According to r2SCAN+rVV10, (V_S + H) near the interface of monolayer WS2 with an overlying amorphous HfO2 film (1.5 Å into the monolayer WS2 from interface 1) (remark: one site in one model; one charge is only metastable; the passivant doesn't stay bonded at the defect; its depth differs with its charge; the same calculation in HSE06 missed its lab check) has a defect level (-1/-2) above the valence band edge of monolayer WS2 of 1.96 eV.